Computed values

* Ru on the Co sublattice at the Σ3 (112)[1-10] symmetric tilt GB of CaF2-type CoSi2, solute swapped for a Co atom 1.2 Å from the plane of the boundary, one per 1.04 nm² of boundary area: r²SCAN (remark: not checked against measurements) E_seg relative to a substitutional site in bulk CoSi2 (negative if bound) -0.62 eV
* Sb in place of Si at the coincident-lattice interface between the Si-terminated (111) face of CoSi2 and the N-terminated (000-1) face of wurtzite AlN, 1.10 nm² of interface per solute atom, surface cell ratio 9:13, relative rotation 13.9°, residual AlN strain 0.7% / 0.7%: RPBE (remark: not checked against measurements; an idealized interface, with no sites tried inside the AlN) minimum segregation energy over all sites, relative to a substitutional site in bulk CoSi2 (negative if bound) -1.12 eV
* Cu_Si at the CoSi2(111)/Ru(0001) coincidence interface (Si-terminated CoSi2), replacing the most compressed Si, coverage one solute atom per 0.86 nm², 7:13 matching of surface cells, rotation 5.2°, Ru strain 2% and 2%: r²SCAN (remark: not checked against measurements; an idealized interface, with no sites tried inside the Ru) E_seg relative to a substitutional site in bulk CoSi2 (negative if bound) 0.11 eV